Simulation summary

We ran RPBE on ordered In0.5Ga0.5N (Cm) (uniaxial [100] strain of -1.5%) and found that its CBM effective mass is 0.06 m_0.
We ran PBEsol on AuSbP2O7 (C2) and found that its length of lattice vector a is 6.857 Å, its unit cell dimension b is 9.419 Å, its unit-cell edge length c is 4.704 Å, its calculated density is 5.523 g/cm3, its mean nearest-neighbour distance is 1.666 Å and its lattice angle β of the conventional cell is 102.8 degrees.